the LaScP (100) surface in I4/mmm, No. 139 (8.3 Å thin film) was studied in rev-vdW-DF2 (remark: doubtful: it includes the strain energy of another functional's geometry), where its surface energy σ equals 1.2 J/m2.

The (110) surface of La2STe2 in Cmc21 (8.7 Å film) was studied in HSE06 hybrid DFT, where its surface energy σ equals 0.6 J/m2.

Within PET-OMat-S (machine-learned potential), the Ru4Ni3 (001) surface in C2/m, No. 12 (7.6 Å thin film) is found to have a surface energy σ of 2.5 J/m2.

Within HSE06 hybrid DFT, the Sc2HfNiCu2Al3 (010) surface in Amm2, No. 38 (12.0 Å thin film) (remark: doubtful: it includes the strain energy of another functional's geometry) is found to have a surface energy σ of 1.8 J/m2.

The (11-20) surface of Pb4SnSSe4 in R3m (4.3 Å film) was studied in rev-vdW-DF2 (remark: doubtful: it includes the strain energy of another functional's geometry), where its surface energy σ equals 0.4 J/m2.

the Pd5S2 (001) surface in C2/c, No. 15 (13.4 Å thin film) was studied in N12 (remark: doubtful: it includes the strain energy of another functional's geometry), where its surface energy σ equals 0.9 J/m2.

the SnGe8C (11-20) surface in R3m, No. 160 (7.9 Å thin film) was studied in r2SCAN+rVV10 (remark: doubtful: it includes the strain energy of another functional's geometry), where its surface energy σ equals 0.9 J/m2.

The (001) surface of CrSbS3 (chromium antimony trisulfide) in Pnma, No. 62 (12.5 Å thin film) was studied in DFT-LDA (remark: doubtful: it includes the strain energy of another functional's geometry), where its surface energy σ equals 0.3 J/m2.

Within DFT (PBEsol), the Fe6Pt5Ni (001) surface in Immm, No. 71 (5.6 Å thin film) is found to have a surface energy σ of 2.5 J/m2.

Within DFT (PBEsol), the La3Pt2NiZnSn2 (010) surface in Amm2, No. 38 (12.9 Å thin film) is found to have a surface energy σ of 1.1 J/m2.

Within DFT (PBEsol), the Pd2Au4In3 (001) surface in C2/c, No. 15 (10.2 Å thin film) is found to have a surface energy σ of 0.9 J/m2.

the MgHfBi (100) surface in P4/nmm, No. 129 (10.8 Å thin film) was studied in HSE06 hybrid DFT (remark: doubtful: it includes the strain energy of another functional's geometry), where its surface energy σ equals 1.1 J/m2.